FrRuS2 (Immm); r2SCAN+rVV10; ΔEf: -0.79 eV/atom
rhombohedral Cu3Se2 (R32, #155); DFT (r2SCAN); ΔEf: -0.15 eV/atom [expt.: Cu3Se2 (P-421m): formation enthalpy = -96.8 kJ/mol (298.15 K, mean of direct synthesis calorimetry and electrochemical cell results)]
hexagonal Ba2Sr6Mg (P-6m2, #187); DFT (r2SCAN); ΔEf: 0.04 eV/atom
spinel MgIn2Se4; r2SCAN+rVV10; ΔEf: -0.91 eV/atom